Simulation summary

rhombohedral CuLiHBr (R3m, No. 160)
functional: HSE03
calculated band gap: 3.52 eV